Calculated properties

compound & symmetry & system & functional & remark & bulk modulus K [GPa] \\
\hline
MnRhCoAl & F-43m & - & SevenNet-0 (machine-learned potential) & - & 205 \\
Mg2VO3 & C2/m & - & PET-OMat-S (machine-learned potential) & doubtful: the cell is unstable against strain in DFT & 148 \\
osmium iridium cobalt silicide (Os$_{4}$IrCoSi$_{2}$) & P$\bar{4}$m2, #115 & - & DFT (PBEsol) & - & 342 \\
Ba$_{2}$HfOS$_{3}$ & Immm, #71 & - & AM05 & - & 76 \\
Li$_{2}$SiTe$_{4}$Zn & I$\bar{4}$2m, #121 & - & DFT (PBEsol) & - & 32 \\
V5WRu4 & P4/mmm & - & HSE06 hybrid DFT & - & 283 \\
Co$_{2}$CuAl intermetallic & P4/mmm, #123 & - & EAM (force field) & - & 88 \\
magnesium cadmium zinc oxide (Mg$_{2}$CdZn$_{4}$O$_{7}$) & R3m, #160 & - & MACE-MPA-0 (machine-learned potential) & - & 115 \\
TiNiPb intermetallic & Cmcm, #63 & - & PET-OMat-S (machine-learned potential) & - & 114 \\
Cs2AuP & Cmcm & - & SevenNet-0 (machine-learned potential) & doubtful: it relaxed to a cell whose proportions differ from the given one's by over 8% & 14 \\
CsCuC2 & P42/mmc & - & r2SCAN meta-GGA & - & 30 \\
Li2Ti3NbO8 & P4332 & - & r2SCAN meta-GGA & - & 136 \\
BrCl$_{2}$Cs$_{3}$ & P$\bar{6}$m2, #187 & - & DFT-LDA & - & 19 \\
rubidium aluminum sulfide (RbAlS$_{2}$) & P4$_{2}$/m, #84 & - & PET-OMat-S+D3(BJ) (machine-learned potential) & - & 11 \\
tantalum palladium silicide (Ta$_{2}$PdSi$_{2}$) & P4/mbm, #127 & - & SevenNet-l3i5 (machine-learned potential) & - & 187 \\
AlC$_{2}$Mo$_{3}$ MAX phase & - & using the Mo$_{3}$GaC$_{2}$ cell parameters & DFT (PBEsol) & - & 240 \\